Simulation summary

[DFT (PBEsol)] polar o-Hf0.5Zr0.5O2 with 18.8% of the cations replaced by Fe and 4.69% of the O sites left vacant as compensation, cell and ions relaxed to zero stress, single Hf13Zr13Fe6O61 SQS cell, single-domain state, 1 along the long axis, 3 along P measured from the fluorite phase (remark: not checked against measurements; the gap is narrow, which makes responses unsure; an electronic state is unsure): piezoelectric modulus d33 = -3.2 pm/V, piezoelectric modulus d31 = -2.1 pm/V, piezoelectric modulus d32 = -2.3 pm/V, piezoelectric modulus d15 = -1.9 pm/V, piezoelectric modulus d24 = 10.3 pm/V, d33,f of a substrate-clamped film along the c axis = -4.70 pm/V
[r2SCAN+rVV10] polar orthorhombic (Pca21) ZrO2 with Gd on 6.25% of the cation sites, Ge on 3.12% of the cation sites and compensating vacancies on 1.56% of the O sites, stress-free, one quasi-random Zr29Gd2GeO63 cell, single domain, axis 1 the long one and 3 along the polarization as counted from fluorite (remark: not checked against measurements; functionals disagree widely): piezoelectric modulus d33 = -1.8 pm/V, d33,f of a substrate-clamped film along the c axis = -3.08 pm/V
[DFT-LDA] wurtzite AlN with 25% Sc on the cation sublattice, fully relaxed, single Al36Sc12N48 SQS, single domain: piezoelectric modulus d33 = 19.2 pm/V, piezoelectric modulus d31 = -7.0 pm/V, piezoelectric modulus d15 = -2.8 pm/V, d33,f of a substrate-clamped film along the c axis = 10.84 pm/V
[DFT (PBEsol)] polar orthorhombic (Pca21) HfO2 with Sn on 3.12% of the cation sites and uncompensated vacancies on 3.12% of the O sites, stress-free, one quasi-random Hf31SnO62 cell, single domain, axis 1 the long one and 3 along the polarization as counted from fluorite (remark: not checked against measurements): piezoelectric modulus d33 = -1.7 pm/V, piezoelectric modulus d31 = -3.0 pm/V, piezoelectric modulus d32 = -2.6 pm/V, piezoelectric modulus d15 = -2.8 pm/V, piezoelectric modulus d24 = 7.1 pm/V, d33,f of a substrate-clamped film along the c axis = -3.38 pm/V
[DFT-LDA] polar o-Hf0.5Zr0.5O2 with 6.25% of the cations replaced by Er and 1.56% of the O sites left vacant as compensation, cell and ions relaxed to zero stress, single Hf15Zr15Er2O63 SQS cell, single-domain state, 1 along the long axis, 3 along P measured from the fluorite phase (remark: not checked against measurements): piezoelectric modulus d33 = -3.0 pm/V, piezoelectric modulus d31 = -0.1 pm/V, piezoelectric modulus d32 = -2.6 pm/V, piezoelectric modulus d15 = -1.2 pm/V, piezoelectric modulus d24 = 8.5 pm/V, d33,f of a substrate-clamped film along the c axis = -3.96 pm/V
[HSE06 hybrid DFT] polar orthorhombic (Pca21) Hf0.5Zr0.5O2 with Ce on 25% of the cation sites, stress-free, one quasi-random Hf12Zr12Ce8O64 cell, single domain, axis 1 the long one and 3 along the polarization as counted from fluorite (remark: not checked against measurements; the polar phase is strongly distorted; functionals disagree widely): piezoelectric modulus d33 = -1.1 pm/V, d33,f of a substrate-clamped film along the c axis = -2.41 pm/V
[DFT (PBEsol)] wurtzite GaN, stress-free, single domain (remark: not checked against measurements): piezoelectric modulus d33 = 2.7 pm/V, piezoelectric modulus d31 = -1.4 pm/V, piezoelectric modulus d15 = -3.2 pm/V, d33,f of a substrate-clamped film along the c axis = 1.96 pm/V
[DFT (PBEsol)] Si-doped polar orthorhombic (Pca2_1) ZrO2 with Si on 6.25% of the cation sites and uncompensated vacancies on 3.12% of the O sites, cell and ions relaxed to zero stress, single Zr30Si2O62 SQS cell, single-domain state, 1 along the long axis, 3 along P measured from the fluorite phase (remark: not checked against measurements): piezoelectric modulus d33 = -2.4 pm/V, piezoelectric modulus d31 = -2.4 pm/V, piezoelectric modulus d32 = -1.7 pm/V, piezoelectric modulus d15 = -2.3 pm/V, piezoelectric modulus d24 = 10.6 pm/V, d33,f of a substrate-clamped film along the c axis = -3.72 pm/V